DFT results

B substituting for one Mo atom at a depth of 2.1 Å in Mo(110) / rev-vdW-DF2 / height h of B above the top atoms of the bare surface: -2.76 Å / off-center displacement of B: 0.66 Å / nearest B–Mo separation: 2.16 Å / B Bader charge: -0.70 e / maximum displacement of the host atoms: 1.13 Å
the reaction CH3CH2OH* → CH3CH2O* + H* on Rh(111) / harmonic transition-state theory on r²SCAN+rVV10//rev-vdW-DF2 (remark: the same calculation in rev-vdW-DF2 missed its lab check on barriers; the slab's lower magnetic state isn't used) / log10(kf/s⁻¹) at 200 °C: 6.0 / log10(kf/s⁻¹) at 300 °C: 7.2 / log10(kf/s⁻¹) at 400 °C: 8.0 / 300 °C reverse rate constant per site at unit coverages, log10(k/s⁻¹): 3.8 / base-10 logarithm of the reactive sticking coefficient at 300 °C: -1.2
a-Al₂O₃ surface, no adsorbates, top Al atom (originally bonded to 3 O) carrying 1 acnac (the surface has 1 H on its O atoms; acnac = 4-iminopent-2-en-2-olate), in-plane supercell area: 1.11 nm2 / r²SCAN+rVV10 (remark: one patch of a glass that a learned potential made) / net Bader charge on the Al atom: 2.59 e / sum of the Bader charges of the ligands: -0.85 e / Δz(Al), outward positive: 0.40 Å / d_min(Al–surface): 1.77 Å / number of remaining Al–surface bonds: 3
reaction RuCp2* + O* → Ru(cyclo[CCHCHCHCH])(Cp)* + OH* on Ru(0001) precovered with 5.0 O per nm², periodic surface cell of 1.59 square nanometres / RPBE//rev-vdW-DF2 (remark: the clean surface was searched harder than the layer; only an estimate, as no saddle converged; the clean surface's cell may differ in width) / difference in gas-referenced transition-state energy between the covered and clean surfaces (covered − clean): 0.87 eV
first transition state in the aqueous cleavage of the Si-O bond of Si(OH)3-OAs(OH)2 (a cluster model of arsenic-doped oxide) by acid hydrolysis with H3O⁺, 3 further explicit waters, etchant at 1 mol/L, associative path; at this point: Si-O forms and H transfer / B3LYP-D4/C-PCM / d(Si–O) for the bond to the leaving group: 1.763 Å / abs(ν_imag): 108 cm^-1 / incipient Si–O bond length: 2.220 Å / angle θ between the incipient bond and the bond to the leaving group (LG): 177 deg
AlH₂(N(CH₃)₃) on the Al/Ir-terminated IrAl(110) surface / optB88-vdW//rev-vdW-DF2 (remark: the same calculation in rev-vdW-DF2 missed its lab check; a bond is so stretched that an adsorbate may be little more than its pieces; some starts fell apart, so it may be short-lived) / formation energy relative to Al(s), CH₄(g), NH₃(g) and H₂(g): -0.67 eV
a-Si₃N₄ (4.3 F nm⁻², 4.3 NH nm⁻²), etch step (*N)SiF3 + H(g) → *NH + SiF3(g) (H• breaking the last Si-N back bond, from the N side; once the site has reacted with 2 HF), at a site with one Si that starts bonded to F at 1.57, F at 1.58, F at 1.58 and N at 1.67 Å, whose 1.67 Å bond breaks, 1.16 nm² cell / r²SCAN+rVV10 (remark: one patch of a glass that a learned potential made; one site of one small amorphous model; the surface is metastable, as it has a lower form) / net charge on the reacting Si atom at the transition state from Hirshfeld population analysis: 0.51 e / net charge on the reacting H atom at the transition state from Hirshfeld population analysis: 0.03 e
amorphous oxide with a metal composition of In:Ga:Zn = 3:1:2, In atom (neighbours O at 2.06, 2.16, 2.19, 2.27, 2.36 and 2.60 Å; nearest metal In at 3.40 Å; 4.03 Å from the defect) at an O vacancy (charge +1; the missing O was bonded to 1 In, 1 Ga and 2 Zn; nearest metals In at 1.8 Å, Zn at 2.2 Å, Zn at 2.6 Å, Ga at 3.0 Å and Ga at 3.6 Å) / HSE06 on r²SCAN geometries (remark: a learned potential made the glass; this form is never the stable one in HSE06) / Ns↑ − Ns↓ in the atom's PAW sphere: 0.002 electrons / p-orbital spin population in the atom's PAW sphere: 0.000 electrons / d-orbital spin population in the atom's PAW sphere: 0.000 electrons
interstitial fluorine in amorphous indium gallium zinc oxide (In:Ga:Zn = 4:1:1), site occupied as fluoride at defect charge -1, In cations 2.11, 2.15 and 2.64 Å from F, electron chemical potential at the CBM, ½F₂ reference state / HISS (remark: a learned potential made the glass; not checked against measurements; one site in one model) / charged-state formation energy (q = -1): -3.62 eV
the reaction IrO(CH2CHCHCH2)* → Ir(CH2CHCHCH2)* + O* on Ir(111) / r²SCAN+rVV10//rev-vdW-DF2 (remark: the same calculation in rev-vdW-DF2 missed its lab check) / activation energy from the adsorbed reactant: 0.56 eV
rearranged form of amorphous SiO2 with F, one impact of a neutral 25 eV H atom, incident along the normal, aimed at a point 0.1 Å from the highest Si atom, on a line that passes 0.89 Å from F 0.8 Å above the top and 0.10 Å from Si 0.4 Å below the top, slab at 0 K / r²SCAN molecular dynamics (remark: not checked against measurements; one trajectory, not a mean; a learned potential made the glass) / reflected H kinetic energy: 22.79 eV / reflected H energy as a percentage of its incident energy: 91.2 % / exit angle of the scattered H from the surface normal: 62 deg / angle between the incident and final velocities of the scattered H: 118 deg
rutile SnO2 (space group P42/mnm), Ni on Sn's site / hybrid DFT (HSE06) (remark: this method missed its lab check on levels) / emission FWHM at 300 K for hole capture in charge state -2: 0.56 eV